Calculated properties

RbAgH2Br4 (I222, no. 23), (100) surface, 9.2 Å thick layer by r2SCAN => EA 3.10 eV
orthorhombic CuGeO3, isolated sheet, thickness 1 layer by r2SCAN+D3(BJ) (remark: not the ground state) => EA 5.83 eV
MgHg3SeTe3 (R3m, no. 160), (11-20) surface, 4.5 Å thick layer by r2SCAN+D4 => EA 3.69 eV
Cs4TlCl5 (I4, no. 79), (110) surface, 22.7 Å thick layer by HSE06 => EA 0.68 eV
Mn2ZrWO8 (Cmmm, no. 65), (010) surface, 10.5 Å thick layer by HSE06 (remark: not the ground state) => EA 5.28 eV
GaAl4As2Sb3 (Cm), (010) surface, 4.2 Å film by r2SCAN+rVV10 => EA 3.71 eV
In4GaP4As (Imm2, no. 44), (010) surface, 8.2 Å thick layer by AM05 => EA 3.82 eV
CaGa2SiN4 (I-42m, no. 121), (100) surface, 7.4 Å thick layer by LDA => EA 5.37 eV